Simulation summary

HSE06 hybrid DFT predicts that a (110) slab of orthorhombic Y3AsO6 (Cmc2_1) (outermost layer O, subsurface As, from the bulk band edges) has an electron affinity of 0.99 eV.

r2SCAN meta-GGA predicts that rhombohedral Zn5TeSe4 (R3m) has a formation energy of -0.78 eV/atom.

r2SCAN meta-GGA predicts that a (110) slab of tetragonal MgCdGe2P4 (I-4) (outermost layer P, subsurface MgGe, from the bulk band edges) has an ionization potential of 5.40 eV.

r2SCAN with HSE06 band edges predicts that the point defect Al_Si in alpha-CaSiN2 (Wyckoff 8c, x = 0.18, y = 0.23, z = 0.44) (remark: further charges may be stable) has a unpaired electrons (charge 0) of 1 and a unpaired electrons (charge -1) of 0.00.

PBE0 predicts that the (F_O–La_Hf) defect complex in orthorhombic HfO2 (Pca2_1) (remark: the host may rearrange around F_O–La_Hf(+2)) has a transition level above valence band (+2/+1) of 0.84 eV.

r2SCAN with HSE06 band edges gives the point defect N_Se in tetragonal Cu3Ga3SiSe8 (P-4) (4h site at (0.25, 0.25, 0.39)) (remark: further charges may be stable) a unpaired electrons (charge 0) of 1 and a unpaired electrons (charge -1) of 0.00.

r2SCAN+rVV10 with HSE06 band edges predicts that the point defect F_S in orthorhombic SrY2S4 (Cmcm) (Wyckoff 4c, x = 0, y = 0.45, z = 0.25, in the chemical potential limit that most favors the defect) has a formation energy with Fermi level in mid gap of -0.54 eV.

r2SCAN+U gives a disordered solid solution of Sr2V0.875Sn0.125O4 (I4/mmm) a volume of 13.5 Å³/atom.